compound; symmetry; functional; mean interatomic distance between ruthenium and its 11 nearest neighbouring atoms [angstrom]
Ta4Ru3RhGa2Al2; Imm2; DFT (r2SCAN); 2.754